{"formula": "the reaction RuF5(g) + 5/3 NH3(g) → Ru(s) + 5/6 N2(g) + 5 HF(g)", "xc": "rev-vdW-DF2", "remark": "this method missed its lab check, putting depositions too far uphill", "ΔE_elec of reaction [eV]": -2.99, "reaction free energy at 200 °C with each gas at 1 bar [eV]": -5.08, "reaction free energy at 300 °C with each gas at 1 bar [eV]": -5.48, "reaction free energy at 400 °C with each gas at 1 bar [eV]": -5.88}
{"formula": "the reaction MoOCl3(g) + NH3(g) → Mo(s) + 1/2 N2(g) + 1/2 O2(g) + 3 HCl(g)", "xc": "r2SCAN+rVV10//rev-vdW-DF2", "remark": "this method missed its lab check, putting depositions too far uphill", "ΔE_elec of reaction [eV]": 3.95, "reaction free energy at 200 °C with each gas at 1 bar [eV]": 2.59, "reaction free energy at 300 °C with each gas at 1 bar [eV]": 2.37, "reaction free energy at 400 °C with each gas at 1 bar [eV]": 2.15}
{"formula": "reaction Ta(N(CH3)2)5(g) + 4 SiH3Cl(g) → TaSi2(s) + 2 SiH2Cl2(g) + 5 CH3NCH2(g) + 13/2 H2(g)", "xc": "optB88-vdW//rev-vdW-DF2", "remark": "this method missed its lab check, putting depositions too far uphill", "ΔE_elec of reaction [eV]": 5.68, "reaction free energy at 200 °C with each gas at 1 bar [eV]": -0.92, "reaction free energy at 300 °C with each gas at 1 bar [eV]": -2.09, "reaction free energy at 400 °C with each gas at 1 bar [eV]": -3.26}
{"formula": "reaction 2 NiSi(s) + Si2H6(g) → 2 NiSi2(s) + 3 H2(g)", "xc": "RPBE//rev-vdW-DF2", "remark": "not checked against measurements", "ΔE_elec of reaction [eV]": -0.16, "reaction free energy at 200 °C with each gas at 1 bar [eV]": -1.17, "reaction free energy at 300 °C with each gas at 1 bar [eV]": -1.35, "reaction free energy at 400 °C with each gas at 1 bar [eV]": -1.54}
{"formula": "reaction 58 TiAl(s) + Ti(CH3CH(CH3)O)4(g) → 29 TiAl2(s) + 14 TiH2(s) + 12 TiC(s) + 4 TiO(s)", "xc": "optB88-vdW//rev-vdW-DF2", "remark": "this method missed its lab check, putting depositions too far uphill", "ΔE_elec of reaction [eV]": -39.82, "reaction free energy at 200 °C with each gas at 1 bar [eV]": -38.10, "reaction free energy at 300 °C with each gas at 1 bar [eV]": -37.23, "reaction free energy at 400 °C with each gas at 1 bar [eV]": -36.41}
{"formula": "reaction Ir(acac)3(g) + 5 AlH(CH3)2(g) → IrAl(s) + 4 AlH2(CH3)(g) + 3 CH2CCHCCH(g) + 6 CO(g) + 12 H2(g)", "case": "acac: acetylacetonate", "xc": "optB88-vdW//rev-vdW-DF2", "remark": "this method missed its lab check, putting depositions too far uphill", "ΔE_elec of reaction [eV]": 22.49, "reaction free energy at 200 °C with each gas at 1 bar [eV]": 6.58, "reaction free energy at 300 °C with each gas at 1 bar [eV]": 3.94, "reaction free energy at 400 °C with each gas at 1 bar [eV]": 1.30}
{"formula": "reaction Co(acac)3(g) + 9/2 SiH2I2(g) → CoSi2(s) + 5/2 SiI2(g) + 9/2 C2H2(g) + 6 CO(g) + 21/2 H2(g) + 4 I(g)", "case": "acac: acetylacetonate", "xc": "r2SCAN+rVV10//rev-vdW-DF2", "remark": "this method missed its lab check, putting depositions too far uphill", "ΔE_elec of reaction [eV]": 32.35, "reaction free energy at 200 °C with each gas at 1 bar [eV]": 15.52, "reaction free energy at 300 °C with each gas at 1 bar [eV]": 12.51, "reaction free energy at 400 °C with each gas at 1 bar [eV]": 9.48}
{"formula": "reaction 3 IrCl(CO)3(g) + 13/2 SiH3N(CH3)2(g) → Ir3Si5(s) + 13/2 CH3NCH2(g) + 3/2 SiCl2(g) + 9 CO(g) + 13 H2(g)", "xc": "optB88-vdW//rev-vdW-DF2", "remark": "this method missed its lab check, putting depositions too far uphill", "ΔE_elec of reaction [eV]": 9.94, "reaction free energy at 200 °C with each gas at 1 bar [eV]": -4.42, "reaction free energy at 300 °C with each gas at 1 bar [eV]": -6.98, "reaction free energy at 400 °C with each gas at 1 bar [eV]": -9.56}
{"formula": "the reaction Ir(Me-amd)(CO)2(g) → Ir(s) + CH3NC(CH3)NCH2(g) + 2 CO(g) + 1/2 H2(g)", "case": "Me-amd: N,N'-dimethylacetamidinate", "xc": "r2SCAN+rVV10//rev-vdW-DF2", "remark": "this method missed its lab check, putting depositions too far uphill", "ΔE_elec of reaction [eV]": 2.72, "reaction free energy at 200 °C with each gas at 1 bar [eV]": 0.80, "reaction free energy at 300 °C with each gas at 1 bar [eV]": 0.46, "reaction free energy at 400 °C with each gas at 1 bar [eV]": 0.12}
{"formula": "the reaction 3 Al(CH3)3(g) + NiCl2(g) → NiAl(s) + 2 Al(CH3)2Cl(g) + 5 CH3(g)", "xc": "RPBE//rev-vdW-DF2", "remark": "this method missed its lab check, putting depositions too far uphill", "ΔE_elec of reaction [eV]": 3.81, "reaction free energy at 200 °C with each gas at 1 bar [eV]": 1.62, "reaction free energy at 300 °C with each gas at 1 bar [eV]": 1.25, "reaction free energy at 400 °C with each gas at 1 bar [eV]": 0.88}
{"formula": "reaction MoI4(g) + 3 SiH3CH3(g) → MoSi2(s) + SiI4(g) + 9/2 H2(g) + 3 CH3(g)", "xc": "optB88-vdW//rev-vdW-DF2", "remark": "this method missed its lab check, putting depositions too far uphill", "ΔE_elec of reaction [eV]": 3.67, "reaction free energy at 200 °C with each gas at 1 bar [eV]": 0.85, "reaction free energy at 300 °C with each gas at 1 bar [eV]": 0.36, "reaction free energy at 400 °C with each gas at 1 bar [eV]": -0.14}
{"formula": "reaction Al(C2H5)3(g) + Co(CO)3(NO)(g) → CoAl(s) + 3 C2H4(g) + 3 CO(g) + 3/2 H2(g) + NO(g)", "xc": "r2SCAN+rVV10//rev-vdW-DF2", "remark": "this method missed its lab check, putting depositions too far uphill", "ΔE_elec of reaction [eV]": 5.51, "reaction free energy at 200 °C with each gas at 1 bar [eV]": 0.83, "reaction free energy at 300 °C with each gas at 1 bar [eV]": -0.02, "reaction free energy at 400 °C with each gas at 1 bar [eV]": -0.86}
{"formula": "reaction [RuF5]2(g) + 14 SiH2Cl2(g) → Ru2Si3(s) + 5 SiCl2F2(g) + 6 SiHCl3(g) + 11 H2(g)", "xc": "optB88-vdW//rev-vdW-DF2", "remark": "this method missed its lab check, putting depositions too far uphill", "ΔE_elec of reaction [eV]": -22.60, "reaction free energy at 200 °C with each gas at 1 bar [eV]": -26.06, "reaction free energy at 300 °C with each gas at 1 bar [eV]": -26.69, "reaction free energy at 400 °C with each gas at 1 bar [eV]": -27.33}
{"formula": "the reaction 11/2 AlH3(N(CH3)3)(g) + TaCl5(g) → Al3Ta(s) + 5/2 AlHCl2(g) + 11/2 N(CH3)3(g) + 7 H2(g)", "xc": "optB88-vdW//rev-vdW-DF2", "remark": "this method missed its lab check, putting depositions too far uphill", "ΔE_elec of reaction [eV]": -0.50, "reaction free energy at 200 °C with each gas at 1 bar [eV]": -5.95, "reaction free energy at 300 °C with each gas at 1 bar [eV]": -7.00, "reaction free energy at 400 °C with each gas at 1 bar [eV]": -8.06}
{"formula": "the reaction Rh(CH2CHCHCH2)Cp(g) + 47/2 H2O2(g) → Rh(s) + 9 CO2(g) + 29 H2O(g)", "xc": "RPBE//rev-vdW-DF2", "remark": "this method missed its lab check, putting depositions too far uphill", "ΔE_elec of reaction [eV]": -75.66, "reaction free energy at 200 °C with each gas at 1 bar [eV]": -84.72, "reaction free energy at 300 °C with each gas at 1 bar [eV]": -86.52, "reaction free energy at 400 °C with each gas at 1 bar [eV]": -88.27}
{"formula": "reaction 2 Ru(s) + Si2H6(g) → 2 RuSi(s) + 3 H2(g)", "xc": "RPBE//rev-vdW-DF2", "remark": "not checked against measurements", "ΔE_elec of reaction [eV]": -2.54, "reaction free energy at 200 °C with each gas at 1 bar [eV]": -3.54, "reaction free energy at 300 °C with each gas at 1 bar [eV]": -3.72, "reaction free energy at 400 °C with each gas at 1 bar [eV]": -3.91}
{"formula": "reaction 3 Ni(CH2CHCH2)2(g) + SiH4(g) → Ni3Si(s) + 5 CH3CHCH2(g) + CH2CCH2(g)", "xc": "optB88-vdW//rev-vdW-DF2", "remark": "this method missed its lab check, putting depositions too far uphill", "ΔE_elec of reaction [eV]": -4.89, "reaction free energy at 200 °C with each gas at 1 bar [eV]": -6.47, "reaction free energy at 300 °C with each gas at 1 bar [eV]": -6.85, "reaction free energy at 400 °C with each gas at 1 bar [eV]": -7.23}
{"formula": "reaction 9/4 MoSi2(s) + Mo(PF3)6(g) → 11/4 MoP2(s) + 1/2 MoP(s) + 9/2 SiF4(g)", "xc": "r2SCAN+rVV10//rev-vdW-DF2", "remark": "this method missed its lab check, putting depositions too far uphill", "ΔE_elec of reaction [eV]": -14.27, "reaction free energy at 200 °C with each gas at 1 bar [eV]": -16.73, "reaction free energy at 300 °C with each gas at 1 bar [eV]": -17.19, "reaction free energy at 400 °C with each gas at 1 bar [eV]": -17.65}
{"formula": "reaction Co(tmeda)Cl2(g) + H2(g) → Co(s) + tmeda(g) + 2 HCl(g)", "case": "tmeda: tetramethylethylenediamine", "xc": "rev-vdW-DF2", "remark": "this method missed its lab check, putting depositions too far uphill", "ΔE_elec of reaction [eV]": 0.60, "reaction free energy at 200 °C with each gas at 1 bar [eV]": -0.18, "reaction free energy at 300 °C with each gas at 1 bar [eV]": -0.33, "reaction free energy at 400 °C with each gas at 1 bar [eV]": -0.47}
{"formula": "reaction 1/2 [RhCl(CO)2]2(g) + 4/3 SiH3CH3(g) → RhSi(s) + 1/3 SiHCl3(g) + 2 CO(g) + 11/6 H2(g) + 4/3 CH3(g)", "xc": "RPBE//rev-vdW-DF2", "remark": "this method missed its lab check, putting depositions too far uphill", "ΔE_elec of reaction [eV]": 2.10, "reaction free energy at 200 °C with each gas at 1 bar [eV]": -0.48, "reaction free energy at 300 °C with each gas at 1 bar [eV]": -0.94, "reaction free energy at 400 °C with each gas at 1 bar [eV]": -1.41}
{"formula": "reaction Ru(EtCp)2(g) + 1/2 Si2H6(g) → RuSi(s) + 2 cyclo[C(CHCH3)CHCHCHCH](g) + 5/2 H2(g)", "xc": "rev-vdW-DF2", "remark": "this method missed its lab check, putting depositions too far uphill", "ΔE_elec of reaction [eV]": 0.99, "reaction free energy at 200 °C with each gas at 1 bar [eV]": -1.45, "reaction free energy at 300 °C with each gas at 1 bar [eV]": -1.88, "reaction free energy at 400 °C with each gas at 1 bar [eV]": -2.31}
{"formula": "reaction 8/3 RhAl(s) + Rh(acac)(CO)2(g) → 4/3 Al2O3(s) + 11/3 Rh(s) + 21/4 C(s) + 7/4 CH4(g)", "case": "acac: acetylacetonate", "xc": "optB88-vdW//rev-vdW-DF2", "remark": "this method missed its lab check, putting depositions too far uphill", "ΔE_elec of reaction [eV]": -11.25, "reaction free energy at 200 °C with each gas at 1 bar [eV]": -10.84, "reaction free energy at 300 °C with each gas at 1 bar [eV]": -10.73, "reaction free energy at 400 °C with each gas at 1 bar [eV]": -10.62}
{"formula": "reaction 3 Al(CH3CH(CH2)CH3)3(g) + Ti(N(CH3)2)4(g) → Al3Ti(s) + 9 CH3C(CH2)CH3(g) + 4 CH3NCH2(g) + 13/2 H2(g)", "xc": "RPBE//rev-vdW-DF2", "remark": "this method missed its lab check, putting depositions too far uphill", "ΔE_elec of reaction [eV]": 8.11, "reaction free energy at 200 °C with each gas at 1 bar [eV]": -4.51, "reaction free energy at 300 °C with each gas at 1 bar [eV]": -6.73, "reaction free energy at 400 °C with each gas at 1 bar [eV]": -8.96}
{"formula": "the reaction 3 Rh(acac)(CO)2(g) + 8 SiH2I2(g) → Rh3Si4(s) + 4 SiI4(g) + 3 CH3CCH(g) + 3 CH2CO(g) + 6 CO(g) + 13/2 H2(g) + 3 H2O(g)", "case": "acac: acetylacetonate", "xc": "optB88-vdW//rev-vdW-DF2", "remark": "this method missed its lab check, putting depositions too far uphill", "ΔE_elec of reaction [eV]": 8.34, "reaction free energy at 200 °C with each gas at 1 bar [eV]": -1.86, "reaction free energy at 300 °C with each gas at 1 bar [eV]": -3.78, "reaction free energy at 400 °C with each gas at 1 bar [eV]": -5.69}
{"formula": "reaction Cu(P(CH3)3)Cp(g) + 9/2 [AlH(CH3)2]2(g) → CuAl2(s) + AlCp(g) + 6 Al(CH3)3(g) + P(CH3)3(g) + 9/2 H2(g)", "xc": "RPBE//rev-vdW-DF2", "remark": "this method missed its lab check, putting depositions too far uphill", "ΔE_elec of reaction [eV]": 2.30, "reaction free energy at 200 °C with each gas at 1 bar [eV]": -2.76, "reaction free energy at 300 °C with each gas at 1 bar [eV]": -3.72, "reaction free energy at 400 °C with each gas at 1 bar [eV]": -4.68}
{"formula": "reaction 6 Al(C2H5)3(g) + 1/2 [ScI3]2(g) → Al3Sc(s) + 3 Al(C2H5)2I(g) + 12 C2H4(g) + 6 H2(g)", "xc": "r2SCAN+rVV10//rev-vdW-DF2", "remark": "this method missed its lab check, putting depositions too far uphill", "ΔE_elec of reaction [eV]": 11.73, "reaction free energy at 200 °C with each gas at 1 bar [eV]": 1.16, "reaction free energy at 300 °C with each gas at 1 bar [eV]": -0.69, "reaction free energy at 400 °C with each gas at 1 bar [eV]": -2.52}
{"formula": "the reaction TiBr4(g) + 4 SiH2Cl2(g) → TiSi2(s) + 2 SiBr2(g) + 8 HCl(g)", "xc": "RPBE//rev-vdW-DF2", "remark": "this method missed its lab check, putting depositions too far uphill", "ΔE_elec of reaction [eV]": 8.62, "reaction free energy at 200 °C with each gas at 1 bar [eV]": 5.29, "reaction free energy at 300 °C with each gas at 1 bar [eV]": 4.64, "reaction free energy at 400 °C with each gas at 1 bar [eV]": 3.99}
{"formula": "reaction W((CH3)3CN)2(N(CH3)2)2(g) + Si2H6(g) → WSi2(s) + 2 CH3C(CH2)CH3(g) + 2 CH3NCH2(g) + 2 H2(g) + 2 NH3(g)", "xc": "r2SCAN+rVV10//rev-vdW-DF2", "remark": "this method missed its lab check, putting depositions too far uphill", "ΔE_elec of reaction [eV]": 1.30, "reaction free energy at 200 °C with each gas at 1 bar [eV]": -2.98, "reaction free energy at 300 °C with each gas at 1 bar [eV]": -3.82, "reaction free energy at 400 °C with each gas at 1 bar [eV]": -4.66}
{"formula": "reaction Ni(CH2CHCH2)Cp(g) + 4 SiH3Cl(g) → NiSi2(s) + CpH(g) + CH3CHCH2(g) + 2 SiCl2(g) + 5 H2(g)", "xc": "optB88-vdW//rev-vdW-DF2", "remark": "this method missed its lab check, putting depositions too far uphill", "ΔE_elec of reaction [eV]": 0.50, "reaction free energy at 200 °C with each gas at 1 bar [eV]": -1.98, "reaction free energy at 300 °C with each gas at 1 bar [eV]": -2.47, "reaction free energy at 400 °C with each gas at 1 bar [eV]": -2.96}
{"formula": "reaction 4 PtSi(s) + PtF6(g) → 5/2 Pt2Si(s) + 3/2 SiF4(g)", "xc": "RPBE//rev-vdW-DF2", "remark": "this method missed its lab check, putting depositions too far uphill", "ΔE_elec of reaction [eV]": -15.67, "reaction free energy at 200 °C with each gas at 1 bar [eV]": -15.81, "reaction free energy at 300 °C with each gas at 1 bar [eV]": -15.84, "reaction free energy at 400 °C with each gas at 1 bar [eV]": -15.88}
{"formula": "reaction Sc(Me-amd)3(g) → Sc(s) + 3 C2H4(g) + 6 HCN(g) + 9/2 H2(g)", "case": "Me-amd: N,N'-dimethylacetamidinate", "xc": "r2SCAN+rVV10//rev-vdW-DF2", "remark": "this method missed its lab check, putting depositions too far uphill", "ΔE_elec of reaction [eV]": 17.78, "reaction free energy at 200 °C with each gas at 1 bar [eV]": 7.54, "reaction free energy at 300 °C with each gas at 1 bar [eV]": 5.75, "reaction free energy at 400 °C with each gas at 1 bar [eV]": 3.95}